| crystal | case | method | remark | result |
|---|---|---|---|---|
| CH₃CHC(C)O* + O* → CH₂CHC(C)O* + OH* on Mo(321) | - | harmonic transition-state theory on rev-vdW-DF2 | this method missed its lab check on barriers | log10 of the forward rate constant in s⁻¹ (200 °C, per site at unit coverages) -0.9; log10 of the forward rate constant in s⁻¹ (300 °C, per site at unit coverages) 1.6; log10 of the forward rate constant in s⁻¹ (400 °C, per site at unit coverages) 3.4; log10 of the backward rate constant in s⁻¹ (300 °C, per site at unit coverages) 1.7 |
| amorphous Al2O3 with 7.2 OH per nm² | reaction Mo(cht)(CO)3 → Mo(cht)(CO)2* + CO (Mo(cht)(CO)3 = tricarbonyl(cycloheptatriene)molybdenum) at a full inhibitor layer of butylphosphonic acid (bound by BuPO3H2 + OH* → PC4H10O3* + H2O; 5.4 per nm²), 1.11 nm² cell, gas at 10 Pa | transition-state theory on rev-vdW-DF2//r²SCAN+rVV10 | not checked against measurements; from a constrained structure, not a true saddle; one patch of a glass that a learned potential made; the final products' energy is unknown; the reference layer relaxed to a lower form; the slab has a lower form; with estimated vibrations | log10 of the net rate per site in s⁻¹, ignoring competing reactions (150 °C) -162.0; log10 of the net rate per site in s⁻¹, ignoring competing reactions (250 °C) -131.5; log10 of the net rate per site in s⁻¹, ignoring competing reactions (350 °C) -110.7 |
| pair of neutral Kr and In atoms in vacuum | energetically lowest electronic state obtained | scalar-relativistic r²SCAN | - | highest occupied orbital energy (1.3 Å apart) -2.64 eV; highest occupied orbital energy (1.4 Å apart) -2.63 eV; highest occupied orbital energy (1.5 Å apart) -2.62 eV; highest occupied orbital energy (1.6 Å apart) -2.61 eV; highest occupied orbital energy (1.8 Å apart) -2.60 eV; highest occupied orbital energy (2 Å apart) -2.62 eV |
| amorphous In-Ga-Zn oxide (In:Ga:Zn = 2:2:1) | Ga atom (bonded to 4 O at 1.80 to 1.88 Å), defect-free, quenched sample 7 | r2SCAN meta-GGA | such values missed their lab check; a learned potential made the glass | quadrupole coupling C_Q of ⁷¹Ga -17.8 MHz; field-gradient asymmetry η 0.60 |
| the gas-phase reaction Zr(NMe2)3(OEt) → Zr(NMe2)3 + OEt | - | a collision-limit estimate on r²SCAN-D4//PBE0-D3(BJ) | not checked against measurements | log10 of an upper bound on the high-pressure rate constant in s⁻¹ (200 °C) -31.3; log10 of an upper bound on the high-pressure rate constant in s⁻¹ (300 °C) -22.5; log10 of an upper bound on the high-pressure rate constant in s⁻¹ (400 °C) -16.3 |
| TiN (100), bare | MoO2Cl2 adsorbed on a full inhibitor layer of 1-hexyne (bound by BuCCH → C6H9* + ½ H2; 5.6 per nm²), less one molecule per cell,, 1.78 nm² slab cell, gas phase at 10 Pa | transition-state theory on rev-vdW-DF2//r²SCAN+rVV10 | not checked against measurements; it binds more strongly between the inhibitors; with estimated vibrations | log10 of the equilibrium fractional coverage by the intact molecule, ignoring reactions (400 °C) -9.2 |
| one added water molecule (whole or as two hydroxyls) in amorphous Ga-Zn oxide (Ga:Zn = 2:1) | at a site beside a void where it rests at charge 0 as two hydroxyls, with O bonded to Ga at 1.87 Å, Zn at 2.12 Å, and O bonded to Ga at 1.92 Å, Zn at 2.05 Å, Zn at 2.16 Å, Fermi level at the conduction band minimum, against water vapour | HISS | a learned potential made the glass; not checked against measurements, and a related check on crystals missed; without dispersion; one site in one model; includes a lasting rearrangement of the glass | formation energy (charge 0) -1.06 eV |
| corundum-type gallium(III) oxide | Pb substituting for Ga | DD-RSH-CAM | - | distance from the Pb atom to its nearest neighbour, O (charge +1) 2.05 Å; displacement of the Pb atom from the lattice site (charge +1) 0.07 Å; distance from the Pb atom to its nearest neighbour, O (charge -1) 2.23 Å; displacement of the Pb atom from the lattice site (charge -1) 0.40 Å |